Relaxed structures from a DFT study of these cases:
- a Si vacancy with added 2 H near the interface of Si4O5N2 on Si(001)
- a Si vacancy near the interface of Si4O5N2 on Si(001)

They can include metastable forms and reference structures, such as a clean host or a free molecule. Learned potentials proposed many of the starting structures, and made any amorphous part.

A periodic cell (H8N22O54Si153, charge +2), relaxed in r2SCAN:
237
Lattice="11.5491 0 0 0 11.5491 0 -0.5436 -0.5228 28.8671" pbc="T T T"
O 10.909 7.299 0.175
O 0.388 11.349 0.299
O 3.298 11.33 0.324
Si 10.293 11.422 0.482
Si 2.194 3.554 0.641
Si 9.291 3.85 0.566
O 5.144 6.024 0.587
Si 4.565 7.534 0.644
Si 4.942 11.255 0.612
Si 5.201 3.283 0.818
Si 9.459 7.449 1
Si 2.262 7.587 0.997
Si 1.839 11.351 1.109
Si 9.548 1.79 1.798
O 5.533 8.068 1.845
Si 9.536 9.583 1.945
Si 5.463 5.236 2.027
Si 1.778 5.525 2.007
Si 5.479 1.455 2.127
Si 1.825 1.828 2.225
Si 9.361 5.518 2.226
Si 5.521 9.662 2.278
Si 1.807 9.418 2.366
Si 7.573 1.718 3.243
Si 11.337 1.859 3.394
Si 7.373 5.61 3.406
Si 11.387 5.559 3.41
Si 7.604 9.655 3.372
Si 3.632 5.558 3.489
Si 11.323 9.46 3.493
Si 3.687 1.722 3.614
Si 3.673 9.568 3.727
Si 7.476 3.646 4.707
Si 7.48 7.614 4.685
Si 7.566 -0.064 4.799
Si 11.36 3.704 4.845
Si 11.341 7.5 4.79
Si 11.347 11.449 4.765
Si 3.682 3.684 4.896
Si 3.681 7.511 4.855
Si 3.625 11.448 5.039
Si 9.384 3.696 6.13
Si 9.387 7.532 6.109
Si 1.647 -0.11 6.235
Si 9.456 -0.104 6.17
Si 1.728 3.681 6.214
Si 5.63 3.669 6.19
Si 1.716 7.534 6.165
Si 5.624 7.555 6.162
Si 5.644 11.429 6.201
Si 9.437 1.793 7.545
Si 5.63 5.622 7.523
Si 9.396 5.623 7.501
Si 1.685 9.476 7.509
Si 5.598 9.482 7.523
Si 9.428 9.478 7.479
Si 1.704 1.784 7.592
Si 5.608 1.769 7.572
Si 1.726 5.626 7.551
Si 3.629 9.499 8.835
Si 3.662 1.766 8.894
Si 7.517 1.775 8.92
Si 11.339 1.787 8.931
Si 3.683 5.624 8.884
Si 7.514 5.621 8.918
Si 11.323 5.609 8.88
Si 7.516 9.491 8.882
Si 11.329 9.486 8.877
Si 3.629 -0.163 10.237
Si 3.671 3.681 10.246
Si 3.624 7.595 10.204
Si 7.535 7.582 10.242
Si 11.327 7.561 10.204
Si 7.535 -0.16 10.287
Si 11.346 -0.152 10.274
Si -0.187 3.694 10.277
Si 7.517 3.688 10.264
Si 1.732 -0.154 11.635
Si 5.532 -0.094 11.614
Si 1.76 3.646 11.623
Si 9.432 3.648 11.608
Si 5.59 3.694 11.608
Si 1.687 7.517 11.568
Si 5.546 7.643 11.563
Si 9.447 7.602 11.612
Si 9.443 -0.145 11.678
Si 9.484 5.616 12.836
Si 5.556 5.701 12.837
Si 1.716 5.585 12.935
Si 1.7 9.429 12.921
Si 5.878 9.559 12.883
Si 5.566 1.786 13.02
Si 1.733 1.742 13.05
Si 9.437 1.774 13.055
Si 9.453 9.492 13.053
H 2.959 9.323 13.725
Si 7.523 5.787 14.038
Si 3.68 5.638 14.245
Si -0.221 5.426 14.262
Si -0.19 1.692 14.439
Si 7.476 1.741 14.391
Si 3.666 1.786 14.425
Si -0.144 9.419 14.395
Si 7.558 9.665 14.547
H 3.985 10.215 15.219
Si 7.33 3.885 15.294
Si -0.124 7.361 15.523
Si 7.562 7.564 15.571
Si 3.577 3.788 15.736
Si -0.162 -0.246 15.815
Si 11.248 3.592 15.835
Si 3.787 -0.027 15.918
Si 7.634 0.028 16.088
Si 3.746 7.026 16.139
Si 9.052 3.873 16.786
Si 5.593 4.426 16.81
Si 9.503 7.095 16.808
H 1.729 1.654 17.04
Si 1.594 6.84 17.027
Si 5.893 6.811 17.007
Si 1.755 0.153 17.062
Si 1.664 4.312 17.089
Si 5.611 -0.005 17.383
N 9.301 5.442 17.432
Si 9.71 -0.037 17.494
O 8.294 2.786 17.82
O 5.389 10.121 18.234
O 6.018 3.961 18.348
O 1.338 7.856 18.277
N 9.777 7.646 18.433
O 10.266 1.133 18.528
N 5.676 1.364 18.492
O 6.361 6.943 18.545
O 9.475 10.24 18.468
O 1.991 3.677 18.56
Si 6.903 2.625 18.668
Si 9.722 6.017 18.979
Si 1.859 -0.054 19.409
Si 9.396 8.951 19.45
O 11.166 5.469 19.466
O 3.423 8.671 19.548
N 3.578 -0.099 19.634
Si 4.442 9.942 19.576
Si 1.818 8.383 19.738
Si 4.552 1.324 19.848
Si 10.874 1.328 20.05
N 1.055 1.483 19.974
Si 7.18 7.064 19.956
N 7.812 8.676 20.043
Si 1.934 3.03 20.064
N 1.204 9.995 20.101
O 7.399 2.366 20.17
N 8.514 5.921 20.154
N 3.495 2.53 20.602
O 1.385 7.101 20.712
O 7.554 -0.284 20.813
Si 0.462 5.705 20.848
O 10.389 9.027 20.777
O 5.42 9.699 20.835
O 10.596 -0.01 20.899
O 10.149 2.509 20.893
O 1.336 4.294 20.979
H 6.148 6.834 20.963
Si 7.024 9.76 21.101
Si -0.1 10.205 21.216
Si 7.056 1.199 21.281
N 5.375 1.163 21.394
Si 9.034 5.645 21.771
N 10.767 5.87 22.048
H 2.905 0.535 22.113
Si 3.885 1.624 22.121
O 8.635 4.156 22.247
Si 9.274 2.676 22.281
O 8.026 1.647 22.488
O 8.106 6.715 22.555
O 7.332 9.288 22.628
O 0.525 10.408 22.7
Si 7.238 7.828 23.339
O 5.651 7.441 23.368
O 10.225 2.45 23.554
O 3.945 2.069 23.682
Si 10.975 6.166 23.742
H 1.196 4.657 23.796
O 10.819 7.749 24.085
Si 1.012 10.909 24.197
H 7.084 4.373 24.343
N 0.872 5.459 24.323
O 3.231 8.102 24.337
O 2.525 -0.06 24.379
O 9.645 5.54 24.454
O 0.075 0.577 24.68
Si 4.709 7.518 24.687
Si 3.582 1.046 24.942
N 7.845 7.751 24.934
Si 10.491 1.686 24.954
N 0.882 9.496 25.141
N 7.112 4.954 25.17
Si 8.388 6.085 25.328
O 4.92 0.28 25.43
O 4.601 6.03 25.365
Si 10.91 8.766 25.355
O 9.792 9.928 25.422
Si 2.203 8.513 25.546
O 9.198 0.936 25.579
N 5.383 8.621 25.825
O 10.967 2.82 25.987
Si 1.356 5.559 25.979
Si 7.064 8.836 26.044
N 7.274 10.557 26.023
O 3.023 1.95 26.159
Si 5.731 5.148 26.162
O 1.81 7.09 26.218
Si 8.9 11.03 26.226
O 2.482 4.48 26.408
Si 5.94 -0.076 26.657
O 10.875 7.931 26.735
O 2.964 9.39 26.659
N 5.098 3.675 26.791
Si 3.404 3.293 27.019
N 0.013 5.272 27.026
N 8.873 6.154 26.952
Si 4.458 9.106 27.171
O 6.501 1.3 27.309
Si -0.395 3.635 27.359
O 6.289 6.038 27.414
Si 10.46 6.523 27.435
O 7.456 8.386 27.563
O 9.229 11.034 27.821
Si 6.086 2.758 27.917
Si 7.621 6.796 27.946
N 5.104 10.543 27.884
O 0.73 2.828 28.184
O 4.378 7.897 28.226
O 9.913 3.62 28.364
O 7.44 3.458 28.461
H 1.196 7.319 28.514
N 3.194 2.99 28.737

A periodic cell (H8N22O54Si153, charge +2), relaxed in r2SCAN:
237
Lattice="11.5491 0 0 0 11.5491 0 -0.5436 -0.5228 28.8671" pbc="T T T"
O 10.92 7.299 0.172
O 0.404 11.348 0.298
O 3.317 11.329 0.327
Si 10.309 11.419 0.484
Si 2.205 3.556 0.642
Si 9.302 3.849 0.564
O 5.161 6.024 0.588
Si 4.581 7.535 0.645
Si 4.96 11.256 0.615
Si 5.211 3.282 0.816
Si 9.471 7.449 1
Si 2.279 7.587 0.996
Si 1.855 11.35 1.109
Si 9.564 1.789 1.797
O 5.55 8.068 1.846
Si 9.555 9.583 1.948
Si 5.479 5.235 2.028
Si 1.796 5.527 2.005
Si 5.498 1.458 2.13
Si 1.843 1.827 2.22
Si 9.379 5.518 2.225
Si 5.54 9.662 2.279
Si 1.826 9.417 2.365
Si 7.594 1.718 3.248
Si 11.358 1.856 3.389
Si 7.394 5.606 3.408
Si 11.409 5.558 3.407
Si 7.624 9.654 3.375
Si 3.65 5.559 3.487
Si 11.344 9.455 3.493
Si 3.703 1.723 3.614
Si 3.692 9.567 3.727
Si 7.5 3.647 4.717
Si 7.5 7.611 4.687
Si 7.586 -0.066 4.803
Si 11.385 3.7 4.833
Si 11.36 7.497 4.788
Si 11.368 11.448 4.761
Si 3.699 3.685 4.895
Si 3.7 7.511 4.855
Si 3.644 11.449 5.036
Si 9.426 3.696 6.131
Si 9.413 7.528 6.11
Si 1.668 -0.112 6.231
Si 9.485 -0.107 6.167
Si 1.745 3.679 6.212
Si 5.646 3.668 6.191
Si 1.736 7.531 6.161
Si 5.644 7.553 6.163
Si 5.662 11.427 6.202
Si 9.454 1.791 7.542
Si 1.744 5.625 7.55
Si 5.65 5.621 7.523
Si 9.422 5.622 7.506
Si 1.711 9.474 7.503
Si 5.624 9.48 7.523
Si 9.445 9.477 7.477
Si 1.723 1.782 7.59
Si 5.626 1.768 7.571
Si 3.651 9.495 8.833
Si 3.678 1.763 8.894
Si 7.542 1.764 8.914
Si 11.362 1.792 8.93
Si 3.698 5.619 8.88
Si 7.544 5.608 8.908
Si 11.354 5.614 8.894
Si 7.547 9.487 8.881
Si 11.363 9.486 8.871
Si 3.669 -0.167 10.235
Si 3.684 3.679 10.246
Si 3.677 7.589 10.197
Si 7.556 7.559 10.219
Si 11.345 7.585 10.226
Si 7.528 -0.155 10.279
Si 11.337 -0.16 10.27
Si -0.181 3.695 10.281
Si 7.521 3.678 10.258
Si 5.615 7.625 11.529
Si 1.766 -0.115 11.629
Si 5.572 -0.141 11.614
Si 9.431 3.643 11.606
Si 1.767 3.655 11.619
Si 5.597 3.673 11.615
Si 1.758 7.507 11.587
Si 9.458 7.602 11.616
Si 9.442 -0.149 11.676
Si 9.48 5.612 12.834
Si 5.561 5.693 12.816
Si 1.473 9.463 12.803
Si 5.555 1.75 13.01
Si 1.724 5.577 12.958
Si 5.666 9.498 12.968
Si 1.724 1.765 13.063
Si 9.423 1.768 13.052
Si 9.405 9.493 13.06
H 4.37 9.358 13.704
Si 7.517 5.782 14.04
Si 3.696 5.64 14.247
Si -0.23 5.425 14.262
Si -0.21 1.701 14.436
Si 7.46 1.729 14.391
Si 3.661 1.782 14.427
Si -0.182 9.422 14.436
Si 7.505 9.648 14.519
Si 7.326 3.875 15.285
H 3.724 10.205 15.287
Si -0.139 7.35 15.534
Si 7.547 7.564 15.571
Si 3.577 3.789 15.735
Si -0.196 -0.222 15.827
Si 11.242 3.595 15.839
Si 3.699 -0.009 15.948
Si 7.595 0.002 16.078
Si 3.734 7.042 16.132
Si 9.038 3.867 16.785
Si 5.593 4.424 16.805
Si 9.479 7.089 16.811
Si 1.587 6.843 17.03
Si 5.88 6.801 17.006
Si 1.694 0.215 17.097
H 1.601 1.709 17.079
Si 1.66 4.313 17.092
Si 5.573 -0.018 17.373
N 9.287 5.435 17.435
Si 9.666 -0.037 17.503
O 8.282 2.773 17.813
O 5.359 10.114 18.233
O 6.01 3.952 18.342
O 1.325 7.859 18.278
N 9.762 7.64 18.436
O 10.243 1.124 18.538
N 5.651 1.355 18.482
O 6.346 6.938 18.546
O 9.458 10.232 18.471
O 1.977 3.68 18.566
Si 6.887 2.61 18.658
Si 9.708 6.011 18.981
Si 1.835 -0.048 19.427
O 11.154 5.463 19.467
Si 9.38 8.944 19.453
N 3.555 -0.102 19.64
O 3.405 8.668 19.561
Si 4.421 9.94 19.582
Si 1.8 8.384 19.741
Si 4.534 1.321 19.844
N 1.034 1.49 19.996
Si 7.164 7.056 19.957
N 7.795 8.669 20.046
Si 10.852 1.327 20.06
Si 1.919 3.032 20.071
N 1.184 9.995 20.105
O 7.383 2.353 20.161
N 8.501 5.914 20.157
N 3.481 2.529 20.602
O 1.367 7.102 20.714
O 7.542 -0.289 20.814
Si 0.449 5.705 20.848
O 10.372 9.024 20.782
O 5.405 9.698 20.836
O 10.578 -0.011 20.911
O 10.124 2.51 20.897
O 1.327 4.298 20.986
H 6.135 6.824 20.967
Si 7.01 9.756 21.102
Si -0.119 10.202 21.223
Si 7.041 1.193 21.278
N 5.36 1.157 21.389
Si 9.024 5.643 21.774
N 10.756 5.867 22.049
H 2.888 0.54 22.116
Si 3.874 1.624 22.12
Si 9.255 2.675 22.288
O 8.621 4.157 22.258
O 8.004 1.648 22.488
O 8.104 6.718 22.558
O 7.323 9.288 22.63
O 0.517 10.404 22.703
Si 7.236 7.829 23.342
O 5.65 7.439 23.373
O 10.208 2.444 23.557
O 3.943 2.067 23.681
Si 10.974 6.168 23.742
H 1.213 4.677 23.784
O 10.817 7.753 24.078
Si 1.013 10.908 24.197
H 7.083 4.38 24.343
N 0.874 5.465 24.321
O 3.233 8.104 24.34
O 2.527 -0.063 24.382
O 9.649 5.543 24.46
O 0.077 0.578 24.675
Si 4.711 7.52 24.692
Si 3.584 1.044 24.942
N 7.847 7.754 24.937
Si 10.493 1.685 24.955
N 0.885 9.495 25.142
N 7.115 4.957 25.171
Si 8.39 6.087 25.33
O 4.925 0.28 25.429
O 4.603 6.033 25.372
Si 10.912 8.766 25.352
O 9.797 9.929 25.422
O 9.206 0.937 25.592
Si 2.206 8.514 25.551
N 5.387 8.624 25.826
O 10.981 2.82 25.982
Si 1.362 5.56 25.977
Si 7.067 8.838 26.047
N 7.28 10.558 26.024
O 3.029 1.949 26.16
Si 5.735 5.152 26.165
O 1.818 7.089 26.223
Si 8.906 11.028 26.23
O 2.487 4.479 26.405
Si 5.947 -0.073 26.656
O 10.88 7.927 26.729
O 2.968 9.391 26.664
N 5.104 3.676 26.792
Si 3.411 3.294 27.018
N 0.018 5.271 27.023
N 8.877 6.155 26.955
Si 4.463 9.11 27.173
O 6.509 1.304 27.304
Si -0.387 3.633 27.356
O 6.294 6.041 27.417
Si 10.465 6.521 27.433
O 7.46 8.388 27.566
O 9.238 11.024 27.824
Si 6.094 2.76 27.916
Si 7.627 6.798 27.949
N 5.113 10.546 27.884
O 0.737 2.831 28.187
O 4.389 7.902 28.229
O 9.915 3.616 28.353
O 7.445 3.459 28.467
H 1.211 7.321 28.513
N 3.203 2.991 28.736

A periodic cell (H8N22O54Si153), relaxed in r2SCAN:
237
Lattice="11.5491 0 0 0 11.5491 0 -0.5436 -0.5228 28.8671" pbc="T T T"
O 10.915 7.3 0.17
O 0.396 11.348 0.293
O 3.304 11.32 0.315
Si 10.302 11.417 0.493
Si 2.197 3.557 0.643
Si 9.299 3.845 0.568
O 5.143 6.025 0.583
Si 4.57 7.537 0.647
Si 4.946 11.252 0.619
Si 5.2 3.283 0.821
Si 9.468 7.45 1.007
Si 2.27 7.592 1.006
Si 1.847 11.35 1.112
Si 9.559 1.788 1.802
O 5.552 8.071 1.834
Si 5.468 5.238 2.027
Si 1.79 5.527 2.006
Si 9.55 9.583 1.958
Si 5.484 1.455 2.126
Si 1.837 1.826 2.219
Si 9.374 5.516 2.226
Si 5.532 9.663 2.281
Si 1.816 9.424 2.373
Si 7.58 1.719 3.249
Si 11.353 1.858 3.397
Si 7.382 5.608 3.405
Si 11.404 5.56 3.413
Si 7.613 9.654 3.386
Si 3.644 5.561 3.493
Si 11.336 9.457 3.509
Si 3.694 1.724 3.619
Si 3.686 9.566 3.734
Si 7.486 3.649 4.713
Si 7.493 7.609 4.696
Si 7.578 -0.061 4.81
Si 11.38 3.703 4.84
Si 11.352 7.496 4.801
Si 11.36 11.453 4.774
Si 3.693 3.687 4.9
Si 3.694 7.511 4.865
Si 3.637 11.45 5.044
Si 9.408 3.702 6.125
Si 9.403 7.527 6.124
Si 1.663 -0.108 6.246
Si 9.473 -0.097 6.182
Si 1.742 3.683 6.222
Si 5.637 3.673 6.199
Si 1.73 7.532 6.178
Si 5.636 7.554 6.176
Si 5.654 11.433 6.214
Si 9.449 1.816 7.546
Si 5.642 5.622 7.541
Si 9.411 5.611 7.514
Si 1.701 9.477 7.521
Si 5.614 9.484 7.538
Si 9.44 9.48 7.485
Si 1.719 1.788 7.605
Si 5.619 1.776 7.585
Si 1.739 5.624 7.567
Si 3.673 1.764 8.917
Si 7.538 1.785 8.923
Si 11.35 1.803 8.94
Si 3.692 5.629 8.908
Si 7.533 5.612 8.929
Si 11.339 5.611 8.902
Si 3.643 9.5 8.852
Si 7.54 9.492 8.888
Si 11.345 9.488 8.882
Si 3.653 7.6 10.233
Si 7.541 7.569 10.237
Si 11.343 7.568 10.223
Si 3.653 -0.165 10.265
Si 7.54 -0.138 10.275
Si 11.345 -0.141 10.27
Si -0.168 3.699 10.311
Si 3.68 3.683 10.271
Si 7.508 3.686 10.293
Si 1.724 -0.14 11.628
Si 5.591 -0.125 11.601
Si 9.435 3.648 11.624
Si 1.706 7.532 11.587
Si 5.601 7.645 11.555
Si 9.453 7.605 11.612
Si 9.446 -0.147 11.675
Si 1.784 3.664 11.672
Si 5.578 3.692 11.662
Si 9.481 5.622 12.843
Si 5.525 5.726 12.864
Si 1.62 9.461 12.929
Si 5.551 1.738 13.029
Si 1.762 5.619 12.981
Si 5.746 9.541 12.979
Si 1.754 1.731 13.076
Si 9.44 1.763 13.062
Si 9.424 9.494 13.065
H 2.801 9.431 13.817
H 4.529 9.488 13.81
Si 7.516 5.79 14.044
Si -0.215 5.45 14.259
Si -0.186 1.701 14.45
Si 7.471 1.729 14.391
Si 3.694 5.794 14.354
Si -0.202 9.42 14.391
Si 3.676 1.66 14.478
Si 7.56 9.632 14.512
Si 7.325 3.874 15.287
Si -0.128 7.373 15.541
Si 7.521 7.556 15.596
Si 3.602 3.799 15.724
Si -0.184 -0.247 15.819
Si -0.273 3.614 15.835
Si 3.74 11.22 15.91
Si 3.745 7.598 16.047
Si 7.612 -0.014 16.067
Si 9.057 3.865 16.76
Si 5.601 4.445 16.798
Si 9.479 7.091 16.79
Si 1.755 0.128 17.048
H 1.768 1.631 17.01
Si 5.784 6.813 16.989
Si 1.677 6.913 16.973
Si 1.706 4.365 17.067
Si 5.584 -0.081 17.36
N 9.289 5.432 17.425
Si 9.675 -0.045 17.482
O 8.295 2.766 17.792
O 6.021 3.943 18.339
O 1.32 7.842 18.286
O 5.423 10.096 18.31
N 9.757 7.638 18.432
O 10.241 1.117 18.53
N 5.651 1.333 18.451
O 6.326 6.937 18.531
O 9.455 10.237 18.478
Si 6.892 2.595 18.617
O 1.982 3.699 18.55
Si 9.705 6.008 18.962
Si 1.842 -0.066 19.386
Si 9.373 8.939 19.441
O 11.143 5.454 19.469
N 3.56 -0.118 19.644
O 3.409 8.657 19.588
Si 4.432 9.926 19.609
Si 1.8 8.371 19.732
Si 4.539 1.31 19.81
Si 7.151 7.048 19.921
Si 10.864 1.323 20.035
N 1.043 1.483 19.96
Si 1.923 3.031 20.035
N 7.79 8.658 20.045
O 7.395 2.323 20.124
N 8.497 5.912 20.146
N 1.186 9.987 20.098
N 3.484 2.521 20.578
O 1.364 7.095 20.724
O 7.543 -0.309 20.819
Si 0.449 5.696 20.834
O 10.361 9.028 20.781
O 10.592 -0.003 20.912
O 10.141 2.506 20.888
O 5.396 9.683 20.887
O 1.327 4.287 20.978
H 6.147 6.813 20.959
Si 7.008 9.737 21.103
Si 7.044 1.181 21.248
Si -0.117 10.2 21.204
N 5.364 1.155 21.366
Si 9.021 5.635 21.752
N 10.754 5.856 22.046
H 2.889 0.533 22.102
Si 3.875 1.616 22.087
O 8.625 4.148 22.247
Si 9.258 2.665 22.265
O 8.004 1.643 22.464
O 8.108 6.691 22.574
O 7.337 9.273 22.634
O 0.511 10.393 22.697
Si 7.241 7.814 23.336
O 5.652 7.428 23.374
O 10.197 2.433 23.551
O 3.945 2.057 23.657
Si 10.966 6.159 23.732
H 1.254 4.716 23.754
O 10.806 7.745 24.076
Si 1.007 10.9 24.183
H 7.083 4.379 24.341
N 0.868 5.461 24.319
O 3.232 8.093 24.337
O 2.521 -0.067 24.375
O 9.654 5.532 24.474
O 0.071 0.569 24.671
Si 4.712 7.514 24.69
Si 3.584 1.043 24.922
Si 10.488 1.678 24.947
N 7.843 7.746 24.937
N 0.881 9.487 25.134
N 7.114 4.951 25.174
Si 8.39 6.083 25.331
Si 10.908 8.759 25.346
O 4.92 0.277 25.422
O 4.603 6.028 25.373
O 9.793 9.923 25.424
Si 2.202 8.507 25.544
O 9.204 0.93 25.593
N 5.382 8.621 25.823
O 10.978 2.812 25.977
Si 1.355 5.555 25.973
Si 7.063 8.833 26.044
N 7.275 10.554 26.023
O 3.03 1.952 26.14
Si 5.735 5.146 26.168
O 1.815 7.084 26.221
Si 8.902 11.022 26.235
O 2.483 4.475 26.399
Si 5.937 -0.078 26.654
O 10.877 7.922 26.725
O 2.964 9.389 26.652
N 5.1 3.673 26.791
Si 3.406 3.29 27.015
N 0.011 5.266 27.018
N 8.872 6.154 26.956
Si 4.457 9.106 27.172
O 6.498 1.3 27.301
Si -0.394 3.627 27.352
O 6.294 6.037 27.418
Si 10.461 6.518 27.433
O 7.454 8.384 27.563
O 9.23 11.018 27.827
Si 6.085 2.755 27.924
N 5.104 10.542 27.88
Si 7.625 6.797 27.955
O 0.73 2.829 28.184
O 4.375 7.892 28.218
O 9.903 3.609 28.341
O 7.44 3.451 28.466
H 1.208 7.322 28.519
N 3.195 2.987 28.728

A periodic cell (H8N22O54Si153), relaxed in r2SCAN:
237
Lattice="11.5491 0 0 0 11.5491 0 -0.5436 -0.5228 28.8671" pbc="T T T"
O 10.919 7.301 0.166
O 3.316 11.34 0.324
O 0.406 11.367 0.302
Si 10.311 11.424 0.505
Si 2.205 3.565 0.648
Si 9.306 3.85 0.569
O 5.152 6.037 0.592
Si 4.958 11.265 0.624
Si 4.58 7.55 0.655
Si 5.204 3.292 0.825
Si 9.476 7.46 1.007
Si 2.28 7.605 1.013
Si 1.858 11.367 1.12
Si 9.572 1.801 1.814
O 5.564 8.086 1.839
Si 5.478 5.248 2.035
Si 1.804 5.539 2.013
Si 9.565 9.592 1.966
Si 5.5 1.47 2.139
Si 1.851 1.842 2.232
Si 9.387 5.527 2.227
Si 5.547 9.678 2.285
Si 1.83 9.44 2.378
Si 7.598 1.743 3.271
Si 11.368 1.877 3.409
Si 7.398 5.624 3.415
Si 11.416 5.577 3.42
Si 7.628 9.673 3.392
Si 3.657 5.578 3.502
Si 11.353 9.475 3.516
Si 3.71 1.744 3.632
Si 3.701 9.587 3.738
Si 7.512 3.679 4.743
Si 7.511 7.631 4.704
Si 11.379 -0.079 4.782
Si 7.598 -0.045 4.823
Si 11.371 7.517 4.808
Si 3.712 3.709 4.915
Si 11.399 3.724 4.852
Si 3.71 7.533 4.87
Si 3.655 -0.08 5.053
Si 9.424 7.559 6.133
Si 5.671 -0.096 6.224
Si 9.497 -0.077 6.194
Si 1.76 3.71 6.238
Si 5.655 3.702 6.22
Si 9.445 3.736 6.159
Si 1.749 7.558 6.185
Si 5.652 7.581 6.182
Si 1.681 -0.088 6.256
Si 9.46 5.664 7.543
Si 1.725 9.5 7.534
Si 5.632 9.507 7.55
Si 9.469 9.505 7.508
Si 1.736 1.811 7.613
Si 5.636 1.797 7.596
Si 9.473 1.831 7.564
Si 1.764 5.658 7.581
Si 5.662 5.66 7.557
Si 3.689 1.79 8.925
Si 7.556 1.795 8.934
Si 7.567 5.64 8.928
Si 3.709 5.675 8.926
Si -0.168 9.521 8.913
Si 3.663 9.528 8.87
Si 7.562 9.512 8.897
Si 11.377 1.829 8.959
Si -0.157 5.696 8.953
Si 7.599 7.586 10.241
Si -0.173 -0.117 10.303
Si 3.663 -0.134 10.28
Si 7.546 -0.129 10.295
Si -0.169 3.75 10.296
Si 3.689 3.718 10.265
Si 7.524 3.71 10.279
Si 3.686 7.643 10.271
Si -0.097 7.661 10.331
Si 5.659 7.646 11.545
Si 5.59 -0.124 11.624
Si 5.597 3.711 11.641
Si 9.439 3.671 11.617
Si 1.772 3.753 11.635
Si 9.506 7.627 11.633
Si 1.762 -0.085 11.685
Si 9.464 -0.14 11.681
Si 1.839 7.712 11.771
Si 9.489 5.635 12.85
Si 5.544 5.729 12.855
Si 1.722 1.846 13.035
Si 5.544 1.77 13.013
Si 9.427 1.776 13.041
Si 1.769 5.676 12.985
Si 5.756 9.518 12.98
Si 9.476 9.507 13.082
Si 1.849 9.689 13.216
H 4.521 9.379 13.786
Si 7.52 5.782 14.05
Si -0.208 5.458 14.258
Si 3.701 5.731 14.333
Si -0.208 1.72 14.422
Si 7.465 1.713 14.368
Si 3.633 1.823 14.416
Si -0.138 9.451 14.444
Si 7.579 9.605 14.52
Si 7.315 3.847 15.264
Si 3.545 -0.171 15.649
Si -0.132 7.37 15.552
Si 7.503 7.534 15.618
Si 3.584 3.823 15.737
H 3.672 8.789 15.681
Si -0.268 -0.205 15.826
Si -0.292 3.605 15.823
Si 7.561 -0.04 16.04
Si 3.713 7.353 16.09
Si 9.04 3.839 16.737
Si 5.612 4.394 16.786
Si 9.469 7.063 16.794
Si 1.679 0.172 17.017
H 1.657 1.671 17.04
Si 5.786 6.723 17.005
Si 1.619 6.802 17.006
Si 1.655 4.326 17.075
Si 5.465 -0.121 17.211
N 9.27 5.399 17.425
Si 9.607 -0.051 17.498
O 8.268 2.704 17.727
O 5.264 10.048 18.139
O 6.01 3.873 18.328
O 1.282 7.789 18.283
N 5.586 1.265 18.364
N 9.76 7.599 18.435
Si 6.863 2.51 18.549
O 9.445 10.198 18.463
O 10.178 1.094 18.561
O 1.951 3.657 18.552
O 6.289 6.882 18.555
Si 9.691 5.97 18.962
Si 1.802 -0.093 19.355
Si 9.367 8.904 19.434
O 11.124 5.407 19.474
Si 4.381 9.89 19.519
N 3.517 -0.154 19.601
O 3.368 8.618 19.56
Si 1.762 8.335 19.72
Si 4.505 1.264 19.758
Si 7.137 7.006 19.926
N 1.007 1.448 19.956
O 7.385 2.225 20.045
Si 1.896 2.992 20.032
N 7.781 8.616 20.021
Si 10.829 1.296 20.051
N 8.486 5.878 20.149
N 1.149 9.959 20.069
N 3.46 2.472 20.553
O 1.338 7.064 20.724
O 7.547 -0.356 20.798
Si 0.432 5.659 20.837
O 10.342 9.002 20.783
O 5.389 9.664 20.763
O 10.565 -0.029 20.932
O 10.12 2.487 20.903
O 1.311 4.25 20.983
H 6.146 6.789 20.98
Si 6.986 9.699 21.058
Si 7.029 1.131 21.205
Si -0.134 10.175 21.199
N 5.349 1.107 21.306
Si 9.007 5.612 21.757
N 10.739 5.829 22.049
H 2.893 0.476 22.085
Si 3.87 1.567 22.052
Si 9.222 2.645 22.269
O 8.593 4.129 22.253
O 7.963 1.624 22.429
O 8.1 6.676 22.576
O 7.276 9.244 22.599
O 0.52 10.366 22.683
Si 7.217 7.796 23.326
O 5.633 7.398 23.381
O 3.953 2.022 23.619
O 10.147 2.419 23.565
Si 10.958 6.151 23.731
H 1.26 4.724 23.75
O 10.798 7.74 24.07
Si 1.004 10.889 24.169
H 7.073 4.381 24.348
N 0.864 5.462 24.319
O 3.224 8.091 24.343
O 2.515 -0.074 24.372
O 9.647 5.528 24.478
O 0.059 0.559 24.64
Si 4.701 7.509 24.699
Si 3.586 1.037 24.905
Si 10.485 1.668 24.95
N 7.832 7.748 24.926
N 0.876 9.483 25.131
N 7.106 4.957 25.178
Si 8.383 6.087 25.33
Si 10.903 8.753 25.341
O 4.921 0.274 25.417
O 4.592 6.03 25.395
O 9.788 9.916 25.43
O 9.212 0.924 25.621
Si 2.196 8.506 25.551
N 5.376 8.626 25.822
O 11.001 2.798 25.972
Si 1.353 5.553 25.974
Si 7.057 8.835 26.037
N 7.274 10.557 26.024
O 3.039 1.96 26.117
Si 5.733 5.15 26.178
O 1.814 7.081 26.227
Si 8.902 11.014 26.249
O 2.48 4.473 26.4
Si 5.937 -0.073 26.651
O 10.88 7.915 26.719
O 2.958 9.389 26.658
N 5.103 3.674 26.796
Si 3.409 3.288 27.01
N 0.008 5.261 27.015
N 8.869 6.16 26.955
Si 4.454 9.114 27.173
O 6.498 1.305 27.299
Si -0.39 3.62 27.348
O 6.295 6.039 27.427
Si 10.46 6.515 27.43
O 7.452 8.389 27.556
O 9.229 11.003 27.842
Si 6.087 2.758 27.928
N 5.103 10.551 27.88
Si 7.626 6.804 27.957
O 0.731 2.833 28.194
O 4.382 7.902 28.223
O 9.898 3.599 28.325
O 7.44 3.454 28.477
H 1.215 7.332 28.527
N 3.199 2.986 28.726
